Computed values

| Crystal | Space group | Method | Remark | Result |
|---|---|---|---|---|
| Pd3Be | Cmcm | DFT-PBEsol | not checked against measurements | ballistic conductance per unit area across the (001) plane 0.528 ×10¹⁵ S/m²; ballistic conductance per unit area across the (100) plane 0.780 ×10¹⁵ S/m²; ballistic conductance per unit area across the (010) plane 0.565 ×10¹⁵ S/m²; ballistic conductance per unit area across the (110) plane 0.755 ×10¹⁵ S/m²; ballistic conductance per unit area across the (101) plane 0.738 ×10¹⁵ S/m²; ballistic conductance per unit area across the (011) plane 0.518 ×10¹⁵ S/m² |
| Nb3B4 | Immm | r2SCAN + spin-orbit coupling | not checked against measurements | ballistic conductance per unit area across the (111) plane 0.726 ×10¹⁵ S/m²; average Sharvin conductance per unit area over all plane orientations 0.709 ×10¹⁵ S/m² |